Simulation summary

At the optB88-vdW//r2SCAN+rVV10 level, benzoic acid adsorbed on amorphous HfO2 with 6.7 OH per nm² (1.19 nm² cell) (remark: not checked against measurements; one patch of a glass that a learned potential made) shows an energy change on adsorption of the intact molecule (negative if bound) of -1.74 eV.

According to optB88-vdW//r2SCAN+rVV10, HfCl4 adsorbed on a full inhibitor layer of benzotriazole (bound by benzotriazole → C6H5N3*; 2.0 per nm²) on bare W(110) (1.48 nm² cell) (remark: not checked against measurements) has an energy change on adsorption of the intact molecule (negative if bound) of -1.38 eV.

According to rev-vdW-DF2//r2SCAN+rVV10, tetrakis(dimethylamido)hafnium adsorbed on a full inhibitor layer of bis(dimethylamino)dimethylsilane (bound by SiMe2(NMe2)2 → SiC6H17N2* + ½ H2; 1.2 per nm²) on bare Pt(111) (1.67 nm² cell) (remark: not checked against measurements) has an energy change on adsorption of the intact molecule (negative if bound) of -0.97 eV.

According to r2SCAN+rVV10, bis(ethylcyclopentadienyl)ruthenium adsorbed on Ru(0001), with a quarter layer of O in hcp hollows (2×2) (1.01 nm² cell) (remark: not checked against measurements; crowded by its periodic images) has an energy change on adsorption of the intact molecule (negative if bound) of -1.51 eV.

According to r2SCAN+rVV10, butanethiol adsorbed on β-Si₃N₄(0001) with 6.0 Si-H/nm² and 6.0 NH/nm² (1.50 nm² surface unit cell) (remark: not checked against measurements) has an energy change on adsorption of the intact molecule (negative if bound) of -0.56 eV.

At the r2SCAN+rVV10 level, tetraisopropoxohafnium adsorbed on a full inhibitor layer of acetic acid (bound by AcOH + OH* → C2H3O2* + H2O; 3.4 per nm²) on amorphous SiO2 with 4.1 OH per nm² (1.45 nm² cell) (remark: not checked against measurements; one patch of a glass that a learned potential made; the slab has a lower form) shows an energy change on adsorption of the intact molecule (negative if bound) of -1.66 eV.

According to rev-vdW-DF2//r2SCAN+rVV10, PCl3 adsorbed on Si(100)-(2×1), with one H on each dimer atom (1.18 nm² cell) (remark: not checked against measurements) has an energy change on adsorption of the intact molecule (negative if bound) of -0.32 eV.

According to rev-vdW-DF2//r2SCAN+rVV10, RuO4 adsorbed on a full inhibitor layer of ethanol (bound by EtOH → C2H5O* + ½ H2; 6.7 per nm²) on bare TiN(100) (1.78 nm² cell) (remark: not checked against measurements; its electronic state is in doubt; the adsorbed precursor is ionized, so this holds only at about one per cell) has an energy change on adsorption of the intact molecule (negative if bound) of -0.93 eV.

At the r2SCAN+rVV10 level, methoxo(methyl)bis(methylcyclopentadienyl)hafnium adsorbed on a full inhibitor layer of butylphosphonic acid (bound by BuPO3H2 → PC4H10O3* + ½ H2; 5.4 per nm²), less one molecule per cell, on bare Cu(111) slab (1.48 nm² surface unit cell) (remark: not checked against measurements; the reference layer relaxed to a lower form) shows an energy change on adsorption of the intact molecule (negative if bound) of -0.61 eV.

According to rev-vdW-DF2//r2SCAN+rVV10, MoO2Cl2 adsorbed on a full inhibitor layer of ethanol (bound by EtOH → C2H5O* + H*; 5.1 per nm²), less one molecule per cell, on clean (001) surface of C54-TiSi₂ (1.57 nm² surface unit cell) (remark: not checked against measurements; the slab has a lower form) has an energy change on adsorption of the intact molecule (negative if bound) of -1.58 eV.

According to r2SCAN+rVV10, bis(cyclopentadienyl)ruthenium adsorbed on amorphous Al₂O₃ surface with an OH density of 7.2 nm⁻² (1.11 nm² surface unit cell) (remark: not checked against measurements; one patch of a glass that a learned potential made; the slab has a lower form) has an energy change on adsorption of the intact molecule (negative if bound) of -0.90 eV.

According to r2SCAN+rVV10, MoCl5 adsorbed on a full inhibitor layer of imidazole (bound by imidazole → C3H3N2* + ½ H2; 5.9 per nm²) on bare Mo(110) (1.54 nm² cell) (remark: not checked against measurements; the adsorbed precursor is ionized, so this holds only at about one per cell) has an energy change on adsorption of the intact molecule (negative if bound) of -3.98 eV.

At the r2SCAN+rVV10 level, (cyclopentadienyl)trimethoxohafnium adsorbed on wurtzite CoO(0001) with 5.7 bridging OH per nm² (a model of cobalt's native oxide) (1.40 nm² cell) (remark: not checked against measurements; includes a rearrangement of the surface) shows an energy change on adsorption of the intact molecule (negative if bound) of -2.25 eV.

According to optB88-vdW//r2SCAN+rVV10, Mo(CO)6 adsorbed on OH-covered Cu₂O(100) (5.6 bridging OH per nm²), a model for native Cu oxide (1.43 nm² surface unit cell) (remark: not checked against measurements) has an energy change on adsorption of the intact molecule (negative if bound) of -0.58 eV.